{"formula": "CrS2", "sg": "R3m", "case": "freestanding sheet, 4 layers", "xc": "r2SCAN+D3(BJ)", "hole mass (harmonic mean over directions) [m_e]": 1.692}
{"formula": "KBaHgBi", "sg": "F-43m", "xc": "r2SCAN", "hole mass (harmonic mean over directions) [m_e]": 0.410}
{"formula": "Re2SSeTe2", "sg": "P-1", "xc": "mBEEF", "hole mass (harmonic mean over directions) [m_e]": 0.619}
{"formula": "K2LiAlP2", "sg": "Ibam", "xc": "r2SCAN", "hole mass (harmonic mean over directions) [m_e]": 1.706}
{"formula": "NaLiZnSe2", "sg": "C2/m", "xc": "r2SCAN", "remark": "doubtful", "hole mass (harmonic mean over directions) [m_e]": 0.631}
{"formula": "Hf2ZrSn2S10", "sg": "Cm", "xc": "rVV10", "remark": "doubtful: the gap is so narrow that the bands may be inverted", "hole mass (harmonic mean over directions) [m_e]": 0.595}
{"formula": "Sn2SiGeS4Se4", "sg": "P-1", "xc": "r2SCAN+D3(BJ)", "hole mass (harmonic mean over directions) [m_e]": 0.455, "energy of mixing from SnGeS2Se2 and SnSiS2Se2 in the C2/m structure [meV/atom]": -1.524}
{"formula": "Li2BaSrSb2", "sg": "P-3m1", "xc": "r2SCAN", "hole mass (harmonic mean over directions) [m_e]": 0.236}
{"formula": "Rb3K2LiBi2", "sg": "R-3m", "xc": "TPSS", "remark": "doubtful: the gap is so narrow that the bands may be inverted", "hole mass (harmonic mean over directions) [m_e]": 1.011}
{"formula": "Sr3Ca3HfO8", "sg": "C2/m", "xc": "TASK", "remark": "doubtful", "hole mass (harmonic mean over directions) [m_e]": 1.213}
{"formula": "Ra2AsI", "sg": "R-3m", "xc": "r2SCAN", "remark": "doubtful", "hole mass (harmonic mean over directions) [m_e]": 1.426}
{"formula": "CsRb4Br5", "sg": "Immm", "xc": "r2SCAN", "remark": "doubtful", "hole mass (harmonic mean over directions) [m_e]": 1.574}
{"formula": "Rb2SSe2", "sg": "Cmc2_1", "xc": "PBEsol", "hole mass (harmonic mean over directions) [m_e]": 2.134, "shear modulus (Hill average) [GPa]": 8.05, "Young's modulus (Hill average) [GPa]": 20.33, "highest zone-centre vibration of the computed cell [cm⁻¹]": 346.8, "Poisson's ratio (Hill average)": 0.263, "longitudinal speed of sound in a polycrystal [km/s]": 2.578}
{"formula": "MgHgZn2S4", "sg": "R3m", "xc": "rMS-RPBEl", "hole mass (harmonic mean over directions) [m_e]": 0.511}
{"formula": "PtSn2Nb2S10", "sg": "Cm", "xc": "HSE06+D3(BJ)", "remark": "doubtful", "hole mass (harmonic mean over directions) [m_e]": 0.607}
{"formula": "Sr2HfZrO6", "sg": "P4/m", "xc": "BLYP", "hole mass (harmonic mean over directions) [m_e]": 1.299, "highest zone-centre vibration of the computed cell [cm⁻¹]": 736.9}
{"formula": "CdSiAsP", "sg": "I2_12_12_1", "xc": "HISS", "hole mass (harmonic mean over directions) [m_e]": 0.268}
{"formula": "In3GaSe4Te4", "sg": "P1", "xc": "BLYP", "hole mass (harmonic mean over directions) [m_e]": 0.392}
{"formula": "Mg6ZnHgSe6Te2", "sg": "Cm", "xc": "PBEsol", "hole mass (harmonic mean over directions) [m_e]": 0.316, "energy of mixing from Mg3ZnSe3Te and Mg3HgSe3Te in the Pm structure [meV/atom]": 0.283}
{"formula": "LuOH", "sg": "R-3m", "xc": "PBEsol", "hole mass (harmonic mean over directions) [m_e]": 0.740}
{"formula": "SrPbScBiO6", "sg": "R3", "xc": "r2SCAN", "hole mass (harmonic mean over directions) [m_e]": 1.703, "shear modulus (Hill average) [GPa]": 49.40, "Young's modulus (Hill average) [GPa]": 131.4, "highest zone-centre vibration of the computed cell [cm⁻¹]": 697.1, "Poisson's ratio (Hill average)": 0.330, "longitudinal speed of sound in a polycrystal [km/s]": 5.067}
{"formula": "CsAsH2", "sg": "Cm", "xc": "r2SCAN", "hole mass (harmonic mean over directions) [m_e]": 1.843}
{"formula": "Li2NbVSe4", "sg": "P-6m2", "xc": "PBEsol", "hole mass (harmonic mean over directions) [m_e]": 0.970, "shear modulus (Hill average) [GPa]": 50.69, "Young's modulus (Hill average) [GPa]": 123.2, "elastic constant C11 [GPa]": 159.4, "elastic constant C12 [GPa]": 41.37}
{"formula": "B6P", "sg": "R-3m", "xc": "PBEsol+D3", "hole mass (harmonic mean over directions) [m_e]": 0.721}
{"formula": "K2CuBrCl6", "sg": "I4/mmm", "xc": "TM", "remark": "doubtful", "hole mass (harmonic mean over directions) [m_e]": 0.398}
{"formula": "Hf2Pt2AlSb", "sg": "I-42d", "xc": "r2SCAN", "hole mass (harmonic mean over directions) [m_e]": 0.527}
{"formula": "Pb2MgN6Ge6O6", "sg": "R-3", "xc": "r2SCAN", "hole mass (harmonic mean over directions) [m_e]": 3.405}
{"formula": "PbCd3Se2Te2", "sg": "Amm2", "xc": "r2SCAN", "hole mass (harmonic mean over directions) [m_e]": 0.683}
{"formula": "K2PbMo2O8", "sg": "R-3m", "xc": "vdW-DF", "hole mass (harmonic mean over directions) [m_e]": 1.176}
{"formula": "Pb4STe3", "sg": "P-1", "xc": "PBEsol", "remark": "doubtful", "hole mass (harmonic mean over directions) [m_e]": 0.107}
{"formula": "MoSeTe", "sg": "P6_3mc", "case": "freestanding sheet, 1 layer", "xc": "LDA", "hole mass (harmonic mean over directions) [m_e]": 0.845}
{"formula": "K2HgCl4", "sg": "C2/m", "xc": "LDA", "remark": "doubtful", "hole mass (harmonic mean over directions) [m_e]": 1.688}